Computed values

r2SCAN predicts that ordered Cs0.5Rb0.5PbBr3 in Pmn2_1 has a mean electron effective mass of 0.67 electron masses.

PBEsol gives NaLiCdSnS3Se in P1 a mean electron effective mass of 0.22 electron masses.

r2SCAN predicts that AlO3Si in P-31m (remark: doubtful) has a mean electron effective mass of 2.42 electron masses.

r2SCAN predicts that half-Heusler IrSbZr has a mean electron effective mass of 0.42 electron masses.